According to DFT (PBEsol), Pd₂Cu (P6₃/mmc) has a calculated band gap of 0.00 eV.

At the DFT (PBEsol) level, HfPtPdCu (I4̄m2) (biaxial ε∥ = +0.8%, (001) plane) shows a wavenumber of the lowest-lying optical phonon at the Brillouin zone centre (negative if imaginary) of 125.4 cm^-1.

According to hybrid DFT (HSE06), Sc₂RuAg₂ (I4/mmm) has a wavenumber of the lowest-lying optical phonon at the Brillouin zone centre (negative if imaginary) of 108.6 cm^-1.

According to AM05, V₂Ru₃Zn (P4/mmm) (-1.6% uniaxial deformation along [001]) has a density of states within about 0.2 eV of the Fermi energy of 0.684 states/eV per atom.

At the r²SCAN+rVV10 level, Sr₂AgCuS₄ (C2/m) (remark: doubtful: it includes the strain energy of another functional's geometry) shows an E_form of -1.24 eV per atom.

At the DFT (r2SCAN) level, Cu₃TaS₃Te (R3m) (sheared by +2.25% between the [0001] and [11̄00] axes) shows a wavenumber of the lowest-lying optical phonon at the Brillouin zone centre (negative if imaginary) of 79.04 cm^-1.

According to DFT (r2SCAN), Al₂PNbO₈ (Cmmm) has a cell volume per atom of 9.1 Å3/atom.

At the DFT (PBEsol) level, RhCu2Ga (P4/mmm) (+1% uniaxial strain along [110]) shows a wavenumber of the lowest-lying optical phonon at the Brillouin zone centre (negative if imaginary) of 145.4 cm^-1.

According to TASK, HfTi₂SiC₄ (P3m1) has an electron effective mass m* of 0.69 m0.

According to DFT (PBEsol), Zr₂TiAu (P4/mmm) (+1.6% biaxial (100) strain at constant perpendicular cell length) has a wavenumber of the lowest-lying optical phonon at the Brillouin zone centre (negative if imaginary) of 85.10 cm^-1.

At the PBEsol+U level, CdZn3S3Te (P3m1) (-1.5% uniaxial strain along [1-100]) shows a calculated band gap of 0.17 eV.

According to rVV10, Ir2CuAl6 (P-3m1) has a density of states within about 0.2 eV of the Fermi energy of 0.444 states/eV per atom.

At the DFT (r2SCAN) level, ordered In₀.₅Ga₀.₅YN₂ (R3m) shows a cell length a of 3.550 Å, a lattice parameter c of 34.87 Å, a crystal density of 5.478 g/cc, a mean distance to the closest neighbouring atom of 2.118 Å, a shortest Ga–X distance (X in the first shell) of 1.925 Å and a maximum first-shell bond length around gallium of 2.126 Å.

At the PET-OMat-S (machine-learned potential) level, MoFe₈ (I4/mmm) (constrained to the MoCr₈ lattice) (remark: without LO-TO splitting) shows a highest optical phonon frequency at Γ of 286 cm^-1.

At the DFT-LDA level, SrK₂S₂ (P3̄m1) shows a cell volume per atom of 27.9 Å3/atom.

According to SG4, La₅C (R3̄m) has an E_form of -0.04 eV per atom.